At the HSE06 level, the (110) surface of Hg2SnSiP4 (space group I-4) (outermost layer HgSiP2, subsurface P, from the bulk band edges) shows an E_vac − E_VBM of 5.6 eV.
According to r²SCAN+rVV10, the (10-14) surface of TlPrTe2 (space group R-3m) (ending in Te over TlPr, from the bulk band edges) (remark: 4f levels left out) has an E_vac − E_VBM of 4.2 eV.
According to HSE06, the (10-10) surface of wurtzite BP (space group P6_3mc) (outermost layer BP, subsurface BP, from the bulk band edges) has an E_vac − E_VBM of 5.2 eV.
At the r²SCAN+rVV10 level, the (10-1) surface of C18H16CdN14O2 (space group P-1) (ending in 2 H over C, from the bulk band edges) shows an E_vac − E_VBM of 6.3 eV.
At the HSE06 level, the (001) surface of MgP4 (space group P2_1/c) (outermost layer a half layer of P, subsurface 2 P, from the bulk band edges) shows an E_vac − E_VBM of 5.7 eV.
At the HSE06 level, the (001) surface of ScVO4 (space group Cmcm) (outermost layer a half layer of Sc, subsurface O, from the bulk band edges) shows an E_vac − E_VBM of 7.7 eV.
At the HSE06 level, the (11-20) surface of WO3 (space group R-3c) (ending in half a plane of W over O, from the bulk band edges) shows an E_vac − E_VBM of 9.2 eV.
According to HSE06, the (111) surface of B2 BaSe (outermost layer a half layer of Ba, subsurface Se, from the bulk band edges) has an E_vac − E_VBM of 4.0 eV. Experiment gives BaSe (cubic, Fm-3m) an ionisation energy of 4.7 eV (298 K, photoelectric threshold).
At the HSE06 level, the (100) surface of Sr2Sn (space group Pnma) (ending in Sr over Sr and 2 Sn, from the bulk band edges) shows an E_vac − E_VBM of 2.4 eV.
According to HSE06, the (001) surface of orthorhombic Ba2P2O7 (outermost layer Ba, subsurface 2 O, from the bulk band edges) has an E_vac − E_VBM of 6.5 eV.
According to HSE06, the (010) surface of Rb2LiLa(BO3)2 (space group P2_1/c) (outermost layer 2 O, subsurface B, from the bulk band edges) has an E_vac − E_VBM of 6.4 eV.
At the HSE06 level, the (010) surface of Ga2AlN3 (space group Imm2) (outermost layer GaN, subsurface AlN, from the bulk band edges) shows an E_vac − E_VBM of 6.7 eV.
According to r2SCAN, the (100) surface of cubic double perovskite Ba2MgWO6 (outermost layer O, subsurface 2 Ba, from the bulk band edges) has an E_vac − E_VBM of 4.2 eV.
At the HSE06 level, the (11-1) surface of Cu2Ga2TeS3 (space group C2) (outermost layer Ga, subsurface 2 S, from the bulk band edges) shows an E_vac − E_VBM of 5.8 eV.
According to r2SCAN, the (001) surface of Ba3Fe2O5Te (space group P4/mmm) (outermost layer a half layer of Te, subsurface Ba, from the bulk band edges) has an E_vac − E_VBM of 5.7 eV.
At the r²SCAN+rVV10 level, the (001) surface of ZnMnAl4Se8 (space group P-4) (outermost layer a half layer of Al, subsurface 2 Se and MnAl, from the bulk band edges) shows an E_vac − E_VBM of 7.3 eV.
According to HSE06, the (120) surface of Cu2MgSiSe4 (space group Pmn2_1) (outermost layer CuSe, subsurface MgSe and Se, from the bulk band edges) has an E_vac − E_VBM of 5.6 eV.
According to r2SCAN, the (001) surface of ZnSiAsP (space group I2_12_12_1) (outermost layer a half layer of As, subsurface ZnSi, from the bulk band edges) has an E_vac − E_VBM of 5.6 eV.
According to HSE06, the (110) surface of BaSnGeO5 (space group C2/c) (outermost layer O, subsurface Ba, from the bulk band edges) has an E_vac − E_VBM of 8.2 eV.
According to r2SCAN, the (111) surface of SrIrO4 (space group C2/c) (outermost layer O, subsurface O and O, from the bulk band edges) has an E_vac − E_VBM of 5.9 eV.
At the r2SCAN level, the (10-2) surface of CuMg(SeO4)2 (space group P2_1/c) (outermost layer O, subsurface a half layer of Cu and O, from the bulk band edges) shows an E_vac − E_VBM of 8.1 eV.
According to HSE06, the (01-1) surface of C14H14CuN4O8 (space group P-1) (outermost layer H, subsurface H (out of CH), C (out of CH), O, H (out of CH), CN, C (out of CH) and CH, from the bulk band edges) has an E_vac − E_VBM of 6.0 eV.
According to HSE06, the (100) surface of calcium-ferrite-type CaGa2O4 (space group Pnma) (outermost layer Ca, subsurface O, from the bulk band edges) has an E_vac − E_VBM of 6.0 eV.
At the r²SCAN+rVV10 level, the (001) surface of BaSr3S4 (space group P4/mmm) (outermost layer BaS, subsurface SrS, from the bulk band edges) shows an E_vac − E_VBM of 4.2 eV.
According to HSE06, the (001) surface of Ag2B2Se3S (space group C2) (ending in Ag over Se, from the bulk band edges) has an E_vac − E_VBM of 5.3 eV.
At the r²SCAN+rVV10 level, the (112) surface of Cs2PdI2Br4 (space group I4/mmm) (outermost layer Br, subsurface I, from the bulk band edges) shows an E_vac − E_VBM of 5.8 eV.
According to HSE06, the (010) surface of TcSbO2F8 (space group P2_1/c) (outermost layer a half layer of O2F2, subsurface Tc, 2 F, F, 2 F, SbOF2, SbOF2, 2 F, F, 2 F, Tc, O2F2 and Tc, from the bulk band edges) has an E_vac − E_VBM of 10.6 eV.
At the HSE06 level, the (001) surface of Ag2ZnAlF7 weberite (outermost layer F, subsurface 2 F, from the bulk band edges) shows an E_vac − E_VBM of 8.2 eV.
At the r2SCAN level, the (011) surface of Cs2Li3GaO4 (space group Ibam) (outermost layer Li, subsurface O, from the bulk band edges) shows an E_vac − E_VBM of 3.5 eV.
At the r2SCAN level, the (101) surface of SrMgAsF (space group P4/nmm) (outermost layer Sr, subsurface MgF, from the bulk band edges) shows an E_vac − E_VBM of 3.2 eV.
At the HSE06 level, the (100) surface of Ba(SCN)2 (space group C2/c) (outermost layer S, subsurface C, from the bulk band edges) shows an E_vac − E_VBM of 7.3 eV.
According to r²SCAN+rVV10, the (211) surface of Mg3ZnSe4 (space group P-43m) (outermost layer a half layer of Mg2Se2, subsurface MgZnSe2, from the bulk band edges) has an E_vac − E_VBM of 7.0 eV.